First-principles data

HSE predicts that IrZrYO₆ [Pca2₁] has a V/N of 12 Å³/atom.